Compound, Case, Functional, Remark, "Binding energy (positive if bound) relative to 2 separate atoms of interstitial H 5.0 Å into the amorphous SiO2, Fermi level at the CBM of amorphous InGaZnO4 [eV]"
O vacancy with 2 added H near the a-SiO2/a-InGaZnO4 interface (model 2), distance from interface 2 into the amorphous SiO2: 5.7 Å, r²SCAN, one site in one model; not checked against measurements, 2.02